Simulation summary

Calculations on gaseous Ga(NMe2) (name: (dimethylamido)gallium) with G0W0@ωB97X-D3(BJ)//ωB97X-D3(BJ) (remark: not checked against measurements) yield a binding energy of occupied level 2 (counted from the highest, with levels of like energy grouped) of 8.7 eV, a binding energy of occupied level 3 (counted from the highest, with levels of like energy grouped) of 12.7 eV, a binding energy of occupied level 4 (counted from the highest, with levels of like energy grouped) of 13.0 eV, a binding energy of occupied level 5 (counted from the highest, with levels of like energy grouped) of 13.8 eV, a binding energy of occupied level 6 (counted from the highest, with levels of like energy grouped) of 15.0 eV and a binding energy of occupied level 7 (counted from the highest, with levels of like energy grouped) of 15.3 eV.
Calculations on gaseous AlBr3 (name: aluminium tribromide) with G0W0@ωB97X-D3(BJ)//ωB97X-D3(BJ) (remark: not checked against measurements) yield a binding energy of occupied level 2 (counted from the highest, with levels of like energy grouped) of 11.5 eV, a binding energy of occupied level 3 (counted from the highest, with levels of like energy grouped) of 12.2 eV, a binding energy of occupied level 4 (counted from the highest, with levels of like energy grouped) of 13.1 eV, a binding energy of occupied level 5 (counted from the highest, with levels of like energy grouped) of 15.2 eV, a binding energy of occupied level 6 (counted from the highest, with levels of like energy grouped) of 24.4 eV and a binding energy of occupied level 7 (counted from the highest, with levels of like energy grouped) of 24.8 eV.